Simulation summary

According to transition-state theory on ωB97M-V//r²SCAN+rVV10, the reaction Mo(CO)6 → Mo(CO)5* + CO on α-cristobalite SiO2(101) with 4.9 single silanols per nm² (1.63 nm² cell, gas at 10 Pa) (remark: not checked against measurements) has an Arrhenius activation energy for desorption of the gaseous product at 250 °C of 0.11 eV and a base-10 logarithm of the product desorption rate constant in s⁻¹ at 250 °C of 12.7.

According to r²SCAN+rVV10, Co(CO)3(NO) adsorbed on bare Ru(0001) surface (simulation cell cross-section 1.01 nm²) has a non-dissociative adsorption energy (negative if bound) of -4.16 eV.

According to optB88-vdW//r²SCAN+rVV10, the reaction Si(OH)(OtBu)3 → Si(OtBu)3* + OH* (Si(OH)(OtBu)3 = tris(tert-butoxy)(hydroxy)silane) at a full inhibitor layer of aniline (bound by aniline → C6H6N* + ½ H2; 2.7 per nm²) on bare W(110) (1.48 nm² cell) (remark: not checked against measurements; from a constrained structure, not a true saddle) has a saddle-point energy relative to the isolated reactants of 0.41 eV, an activation barrier from the adsorbed state of 1.72 eV and a TS energy on the inhibited surface relative to that on the uninhibited surface, each at its best site of 1.99 eV.

At the transition-state theory on r²SCAN+rVV10 level, trimethylindium adsorbed on a full inhibitor layer of aniline (bound by aniline + OH* → C6H6N* + H2O; 4.2 per nm²) on amorphous HfO2 with 6.7 OH per nm² (1.19 nm² cell) (remark: not checked against measurements; one patch of a glass that a learned potential made; with estimated vibrations) shows an Arrhenius E_des for intact molecular desorption at 250 °C of 0.55 eV, a log10(A_des / s⁻¹) for molecular desorption at 250 °C of 16.3, a log10 of the molecular desorption rate constant in s⁻¹ at 150 °C of 9.7, a log10 of the molecular desorption rate constant in s⁻¹ at 250 °C of 11.0 and a log10 of the molecular desorption rate constant in s⁻¹ at 350 °C of 11.8.

At the r²SCAN+rVV10 level, tricarbonyl(trimethylenemethane)ruthenium adsorbed on a full inhibitor layer of p-toluidine (bound by toluidine → C7H8N* + ½ H2; 5.6 per nm²) on bare (100) face of TiN (simulation cell cross-section 1.78 nm²) (remark: its electronic state is in doubt) shows a closest approach of the molecule's O to any inhibitor H atom of 2.61 angstrom, a z-position of the precursor Ru relative to the top heavy atom of the undisturbed layer of 4.0 angstrom and a Bader charge of the adsorbate of -0.02 e.

At the optB88-vdW//r²SCAN+rVV10 level, (1,3-cyclohexadiene)(methylcyclopentadienyl)iridium adsorbed on a full inhibitor layer of aniline (bound by aniline → C6H6N* + ½ H2; 5.4 per nm²), less one molecule per cell, on bare Cu(111) surface (simulation cell cross-section 1.48 nm²) (remark: not checked against measurements) shows a non-dissociative adsorption energy (negative if bound) of -0.79 eV.